First-principles data

crystal  symmetry  system  method  calculated band gap E_g [eV]  experiment
orthorhombic ordered Cd₀.₄Zn₀.₆S₀.₄Se₀.₆  Imm2  -  RS-DDH  2.1  -
rhombohedral Mn₂SrBa₂O₈  R-3m  +1.5% biaxial strain parallel to (0001)  DFT-PBEsol  1.0  -
Ba10CaLa  I4/mmm  +2% biaxial strain in the (100) plane, other dimensions held  DFT-HSE06  0.0  -
orthorhombic AgYCaSe₃  Cmcm  -  HISS+SOC  2.4  -
AuSiAs  R3m  +3% uniaxial strain along [11-20]  DFT-r2SCAN  0.9  -
monoclinic RbSbO₂  C2/c  -  DD-PBE0  4.1  -
tetragonal Cs₂SF₄Cl₂  I4/m  -  TPSS  2.3  -
1T-HfS₂  P-3m1  +0.75% biaxial strain parallel to (0001)  GW (G0W0 from r2SCAN)  2.2  HfS2 (P-3m1): band gap 1.96 eV (n-type)